Calculated properties

Formula & Space group & System & Method & Remark & Result \\
\hline
diamond-cubic Ge & Fd-3m & vacancy of Ge, at the measured lattice, charge -1, spin 1/2, about Cs symmetry, nucleus: Ge with 4 Ge at 2.45 to 2.47 Å, 4.2 Å from the atom with the most spin, mean of 2 alike & PBEsol on HSE06 geometries & probably depends on the cell's size; sensitive to the k-mesh; rough, as it's sensitive to the k-mesh; the isotropic part lacks core polarization & ⁷³Ge isotropic HF parameter a -6.17 MHz; anisotropic ⁷³Ge hyperfine coupling constant b (A∥ = a + 2b) -1.84 MHz \\
WCl6 adsorbed on bare NiAl(110) & - & coverage 1.08 per nm², intact & r2SCAN+rVV10 & this method missed its lab check; partly dissociated, with a bond stretched by over 18%; at best metastable, as a reacted form is lower in r2SCAN+rVV10 & energy of adsorption, negative when adsorption is favorable -2.57 eV \\
perovskite CaTiO3 with 1 Sn for Ti in 8 formula units & - & stress-free, space group P1, pseudocubic axes a ≤ b ≤ c & r2SCAN+rVV10 & not checked against measurements; functionals disagree on how polar it is; includes local shifts around the defects & average polar displacement of Ti along a 0.000 angstrom; average Ti polar off-centering along b 0.029 angstrom; average c-axis polar displacement of titanium atoms 0.032 angstrom \\
Pca2_1 ZrO$_{2}$ (100) slab in vacuum (8 cation layers) & - & polar axis c, with 2 H2O taken up on each face per 26 Å² cell & r2SCAN on r2SCAN+rVV10 geometries & the same calculation in r2SCAN+rVV10 missed its lab check & γ$_{surf}$ (mean of both faces, relative to the crystal and free H2O at 0 K) -0.13 J/m²; reaction energy per H$_{2}$O taken up by the bare film (negative if exothermic) -1.321 eV \\
gas-phase ion-pair formation e⁻ + GeH2(NMe3) → GeH2⁻ + NMe3⁺ + e⁻ & - & - & ωB97M-V//ωB97X-D3(BJ) & not checked against measurements & 0 K thermochemical threshold energy 7.87 eV \\
aqueous conversion of [Zn(CH4N2O)(H2O)5]²⁺ (octahedral, singlet, ligand bound by 1 carbonyl O) to [Zn(CH4N2O)(H2O)4]²⁺ (trigonal bipyramidal, singlet, ligand bound by 1 carbonyl O) & - & balanced by liquid water; ligand, in any protonation state: urea & ωB97M-V/SMD//B3LYP-D4 with no outer waters & not checked against measurements & ΔG° at 25 °C 13.1 kJ mol⁻¹ \\
hydroxylated bixbyite In2O3(111), with 3.4 bridging OH per nm² & - & C atom (in C6H18HfN3; bonded to 3 H and N; one of 6 alike) of the adsorbed product of the step O-H* + Hf(NMe2)4 → O-Hf(NMe2)3* + HNMe2, coverage 0.56 per nm² & r2SCAN on r2SCAN+rVV10 geometries & the product may have lower forms & ground-state partial charge on C from Bader analysis 0.34 e; C Bader charge (core-hole state, incl. hole charge) -0.76 e; increase in the adsorbate's Bader electron population with the core hole (an overestimate of the charge transfer) 0.12; range of initial-state C 1s core-level shifts among like atoms (max − min) 0.28 eV \\
amorphous HfO2 with 6.7 F per nm² & - & reaction Hf* + 4 F* + 2 Zn(C2H5)2(g) → Hf vacancy + HfF2(C2H5)2(g) + 2 ZnF(C2H5)(g) at a top Hf atom (originally bonded to 5 F and 1 O), 1.19 nm² cell & rev-vdW-DF2//r2SCAN+rVV10 & r2SCAN+rVV10 missed its lab check on which materials etch; one patch of a glass that a learned potential made; the surface is metastable, as it has a lower form & overall ΔE per removed atom 5.59 eV \\